{"formula": "Si2CN4", "sg": "Aea2", "case": "Be on C's site", "xc": "HSE", "remark": "this charge state isn't settled", "nearest-neighbour distance d_NN of Be (neighbour: N), charge -1 [angstrom]": 1.45, "displacement of Be from the lattice site in charge state -1 [angstrom]": 0.26, "nearest-neighbour distance d_NN of Be (neighbour: N), charge -2 [angstrom]": 1.46, "displacement of Be from the lattice site in charge state -2 [angstrom]": 0.63}